Simulation summary

The initial uptake of Mo(CO)6 after the inhibitor pivalic acid (100 Pa; a full layer wherever it stays) on Mo(110) (bare) against a-Si3N4 terminated by NH2 at 4.3 per nm² and NH at 4.3 per nm² (precursor at 10 Pa) was studied in transition-state theory on r2SCAN+rVV10 (no better than guessing on published processes) (remark: this method missed its lab check on sticking probabilities; first steps on ideal surfaces, not a film's selectivity; one patch of a glass that a learned potential made; the limits are for a further step that takes 1 s or no time; the slab has a lower form; this approach missed its lab check on selectivity; uptake on Mo(110) is rough; uptake on Si3N4 is rough), where its log10 uptake-rate ratio, Mo(110) over Si3N4, at 150 °C (lower bound) equals -3.7 and its upper limit of log10(R_Mo(110)/R_Si3N4) for uptake at 150 °C equals 9.0.